First-principles data

RbBeSb (P-6m2); DFT-PBEsol (remark: doubtful); mean high-frequency relative permittivity: 7.859; isotropically averaged refractive index n(λ → ∞): 2.803
Zn3InAlSe3S3 (P1); DFT-PBEsol; mean high-frequency relative permittivity: 6.544; isotropically averaged refractive index n(λ → ∞): 2.558
BaPbMo2O8 (I-4); DFT-PBEsol; mean high-frequency relative permittivity: 4.478; isotropically averaged refractive index n(λ → ∞): 2.116; birefringence Δn (ne − no): -0.048
Cs2SeF4Cl2 (I4/m); DFT (r2SCAN); mean high-frequency relative permittivity: 2.365; isotropically averaged refractive index n(λ → ∞): 1.538; birefringence Δn (ne − no): 0.170
ordered CsAuZnTe1.5Se0.5 (Cm); DFT-PBEsol; mean high-frequency relative permittivity: 6.800; isotropically averaged refractive index n(λ → ∞): 2.608
ScAlSe2O6F2 (Pm); r²SCAN+D3(BJ)-ATM; mean high-frequency relative permittivity: 3.159; isotropically averaged refractive index n(λ → ∞): 1.777
Mo3WN8 (P-6m2); DFT (r2SCAN); mean high-frequency relative permittivity: 14.42; isotropically averaged refractive index n(λ → ∞): 3.798
ordered GaP0.4As0.6 (Imm2); DFT-PBEsol (remark: doubtful); mean high-frequency relative permittivity: 12.41; mean phonon thermal conductivity κph at a temperature of 300 K: 30.50 W/m·K; direction-averaged lattice contribution to the thermal conductivity at 300 K with every element isotopically pure: 31.03 W/m·K; isotropically averaged refractive index n(λ → ∞): 3.522
MgCd4ZnO6 (Pm); DFT-PBEsol (remark: doubtful); mean high-frequency relative permittivity: 4.750; isotropically averaged refractive index n(λ → ∞): 2.179
ZnTe (F-43m), +6.75% shear strain between [001] and [110]; DFT-PBEsol (remark: doubtful); mean high-frequency relative permittivity: 9.172; isotropically averaged refractive index n(λ → ∞): 3.029; vs observed: unstrained ZnTe (F-43m): electronic permittivity = 7.3 (optical dielectric constant); unstrained ZnTe (cubic, F-43m): refractive index = 2.99 (at 633 nm)
Rb4IBr3F4 (Amm2); DFT-PBEsol; mean high-frequency relative permittivity: 2.916; isotropically averaged refractive index n(λ → ∞): 1.708
Au2ZnCl4 (I-42m); DFT (LDA) (remark: doubtful); mean high-frequency relative permittivity: 4.971; isotropically averaged refractive index n(λ → ∞): 2.230
ordered Cd0.25Zn0.75S0.75Se0.25 (R3m); DFT-PBEsol (remark: doubtful); mean high-frequency relative permittivity: 6.542; isotropically averaged refractive index n(λ → ∞): 2.558
OsAs4 (C2221); DFT (r2SCAN) (remark: doubtful); mean high-frequency relative permittivity: 20.34; isotropically averaged refractive index n(λ → ∞): 4.511
SbAsN6 (R3); DFT (r2SCAN) (remark: doubtful); mean high-frequency relative permittivity: 8.872; isotropically averaged refractive index n(λ → ∞): 2.978
ordered In0.25Ga0.75P (P3m1); DFT-PBEsol (remark: doubtful); mean high-frequency relative permittivity: 10.60; isotropically averaged refractive index n(λ → ∞): 3.256
CsK2BiF6 (R3), at 6 GPa; r²SCAN+D3(BJ); mean high-frequency relative permittivity: 2.401; isotropically averaged refractive index n(λ → ∞): 1.549; birefringence Δn (ne − no): -0.021
RbK4CuO2S (P4/mmm); DFT-PBEsol (remark: doubtful); mean high-frequency relative permittivity: 3.235; isotropically averaged refractive index n(λ → ∞): 1.799
NaBaAlH6 (F-43m); DFT (LDA); mean high-frequency relative permittivity: 4.209; isotropically averaged refractive index n(λ → ∞): 2.051; birefringence Δn (ne − no): 0.000
LaCN2Br (P2_1/m); DFT-PBEsol; mean high-frequency relative permittivity: 5.286; isotropically averaged refractive index n(λ → ∞): 2.299
VNbO5 (P4/nmm); DFT (r2SCAN); mean high-frequency relative permittivity: 4.717; isotropically averaged refractive index n(λ → ∞): 2.172
copper thiophosphate (Pmn2_1), ε_biax = -1.5% in the (010) plane; DFT-PBEsol (remark: doubtful); mean high-frequency relative permittivity: 10.22; isotropically averaged refractive index n(λ → ∞): 3.197
Cs2PbCl5Br (I4mm); DFT-PBEsol (remark: doubtful); mean high-frequency relative permittivity: 3.512; isotropically averaged refractive index n(λ → ∞): 1.874
KLi2AsS4 (I-42m); r²SCAN+D4; mean high-frequency relative permittivity: 4.062; isotropically averaged refractive index n(λ → ∞): 2.015; birefringence Δn (ne − no): -0.001